Calculated properties

According to PBEsol + harmonic transition-state theory on rescaled r²SCAN geometries and vibrations, diffusion of interstitial Cl in trimolybdenum silicide (Pm-3n, No. 223) (remark: not checked against measurements; one hop wasn't confirmed by a DFT saddle, so a barrier may be higher; most of the impurity would be trapped at vacancies, so a measured diffusivity would be lower) has a log10 of the diffusivity in m²/s (100 °C) of -9.3, a log10 of the diffusivity in m²/s (400 °C) of -8.4, a log10 of the diffusivity in m²/s (800 °C) of -8.0, an activation energy of diffusion (Arrhenius slope at 400 °C) of 0.14 eV and a log10 of the diffusion prefactor D0 in m²/s (400 °C) of -7.3. At the r²SCAN+rVV10 level, the band of the rock of NH2 bonded to Si (4 modes per cell) at the reacting site after the step N-H* + SiMe3(NMe2) → N-SiMe3* + HNMe2 on a-Si3N4 surface (4.3 NH2 nm⁻², 4.3 NH nm⁻²) (1.2 nm² surface cell) (remark: such values missed their lab check in r2SCAN+rVV10; one small patch, and a learned potential made the glass; the product may have lower forms) shows a harmonic wavenumber of the band's lowest mode of 882 cm-1 and a harmonic wavenumber of the band's highest mode of 943 cm-1. At the DFT-HSE06 level, oxygen interstitial near the heterointerface of an amorphous HfO2 film on amorphous In3GaZn2O8 (4.3 Å from interface 2 inside amorphous In3GaZn2O8, coordinated by 1 In + 2 O in the +2 charge state and by 3 In + 1 Zn in the -2 state) (remark: one site in one model; the glass itself may hold the carrier; not converged with the cell's size; its depth differs with its charge; this method missed its lab check) shows a transition level above valence band of amorphous In3GaZn2O8 (+2/0) of 0.71 eV, a transition level below conduction band of amorphous In3GaZn2O8 (+2/0) of 1.55 eV, a transition level above valence band of amorphous HfO2 (+2/0) of 0.84 eV and a transition level below conduction band of amorphous HfO2 (+2/0) of 4.71 eV. According to RPBE, H in an interstitial position complexed with Ta at the W position in tungstenite (tungsten disulfide) (P63/mmc, No. 194) (2H polytype, at the measured lattice, charge 0, C2v symmetry, local vibrational mode: the highest of 4) has a harmonic wavenumber of 1618 cm-1. At the DFT-HSE06 level, an In monovacancy complexed with Ga on the Zn site in IGZO (P2/m, No. 10) (with an ordered cation distribution, In sublattice site surrounded by 6 O at 2.19 Å on average, net spin moment 1 μB when the charge is +1 and 2 μB when it is 0, in a metastable geometry when it is +1) (remark: may be a broken-symmetry spin state; one charge is never the lowest (negative U); the same atoms are lower as another defect; from an extrapolated curve; such values missed their lab check) shows a relaxation energy (charge +1, from the geometry of charge 0) of 1.12 eV and a Huang Rhys factor (charge +1, from the geometry of charge 0) of 37. At the DD-r²SCAN level, W in an interstitial position in α-alumina (net magnetization 1 μB (q = +5), 0 μB (q = +4)) (remark: one charge is never the lowest (negative U); the same atoms are lower as another defect; it has rearranged away from the named sites; an unsure charge correction) shows a transition level above valence band (+5/+4) of 3.84 eV and a transition level below conduction band (+5/+4) of 6.31 eV. According to DD-r²SCAN, Ti at the Zr position complexed with C at the O position in baddeleyite (zirconia) (charge-state-specific ground-state geometry) (remark: not checked against measurements) has a lowest principal value of the elastic dipole (positive if it expands the crystal) (charge +2, Fermi level at the valence band top) of -8.0 eV, a middle principal value of the elastic dipole (positive if it expands the crystal) (charge +2, Fermi level at the valence band top) of -7.1 eV and a highest principal value of the elastic dipole (positive if it expands the crystal) (charge +2, Fermi level at the valence band top) of 1.5 eV. At the ωB97X-D3(BJ) level, the homogeneous gas-phase protolytic reaction between Ta(NH2)I4 and NH3 producing Ta(NH2)2I3 and HI shows a Ta-N distance (new bond in the first product) of 1.97 Å, a Ta-N Mayer bond order (new bond in the first product) of 1.28, a Hirshfeld charge on the Ta in the first product of 0.54 e, a H-I distance (new bond in the second product) of 1.61 Å and a H-I Mayer bond order (new bond in the second product) of 0.99.